First-principles data

According to hybrid DFT (HSE06), a complex of a Si substitutional on Hf and a Si substitutional on Hf in m-HfO$_{2}$ (net magnetization 0 μB (q = -2), 1 μB (q = -3), metastable geometry for q = -2) (remark: a lower electronic state was found; one charge is never the lowest (negative U); the pair isn't bound at some charges; one vibration describes it poorly; such barriers missed their lab check, and real ones can be far lower) has a classical activation energy for electron capture at charge -2, from the CC diagram of 0.66 eV.

At the DFT (r2SCAN) level, vanadium (V, which isn't a vacancy) on Si's site next to a vacancy of C in 4H-SiC (space group P63mc) (on the hexagonal site of C and the quasi-cubic site of Si, net spin 1 μB at charge +2 and 2 μB at charge +1, in a metastable form at charge +1) (remark: such barriers missed their lab check, and real ones can be far lower) shows a classical activation energy for hole capture at charge +1, from the CC diagram of 0.02 eV and a Marcus-theory energy barrier to hole capture, initial charge +1 of 0.02 eV.